Crystal & Space group & System & Theory & Remark & Substitution energy E$_{sub}$ [eV] \\
\hline
cubic BeTe$_{4}$Zn$_{3}$ & #215 & Se$_\text{Te}$, 1-in-16 replacement & r²SCAN+SOC & doubtful: it includes the strain energy of another functional's geometry & -0.5 \\
tetragonal In$_{2}$PdSn$_{4}$Sr$_{2}$ & #139 & La$_\text{Sr}$, 1-in-8 replacement & DFT (PBEsol) & - & -0.5 \\
2H delafossite AlCuO$_{2}$ & - & Se$_\text{Al}$, 1-in-8 replacement & r2SCAN meta-GGA & - & 11.1 \\
tetragonal Ga$_{4}$MgV$_{2}$ & #139 & Ta$_\text{V}$, 1-in-8 replacement & r²SCAN+D3(BJ) & doubtful: the cells may be in different spin or electronic states, so their differences needn't come from the stated change & -1.0 \\